bare Ru(0001), surface Ru atom (bonded to 9 Ru, and to Cl of the adsorbate; level with the adsorbate-free surface's top heavy atom; one of 2 alike) beside intact adsorbed Si(nPr)Cl3, coverage 0.99 per nm²; r2SCAN ΔSCF on r2SCAN+rVV10 geometries (remark: its lab check passed, but had no case like this; at best metastable, as a reacted form is lower); BE(Ru 3d5/2) relative to the Fermi edge with single-line experimental calibration: 279.68 eV; ΔBE(Ru 3d5/2) vs. the substrate peak: -0.31 eV; Ru 3d5/2 initial-state shift vs. the substrate line: -0.25 eV; final-state (screening) contribution to the Ru 3d5/2 binding energy shift from the substrate line: -0.06 eV
clean RuAl(110) slab, surface Ru atom (bonded to 6 Al and 4 Ru, and to 2 I and Ti of the adsorbate; 0.4 Å above the adsorbate-free surface's top heavy atom) beside intact adsorbed TiI4, θ = 1.00 nm⁻²; r2SCAN ΔSCF on r2SCAN+rVV10 geometries (remark: its lab check passed, but had no case like this; partly dissociated, with a bond stretched by over 18%; its calibration, in a metal, may not carry over; at best metastable, as a reacted form is lower); BE(Ru 3d5/2) relative to the Fermi edge with single-line experimental calibration: 279.06 eV